At the MS2 level, Ga7Sb6As (R3m, No. 160) shows a near-Fermi-level density of states (DOS, window half-width ≈ 0.4 eV) of 0.036 states/eV per atom.

At the PBE level, LiLaZn4Ge4 (P4mm) shows a calculated VBM–CBM gap of 0.00 eV.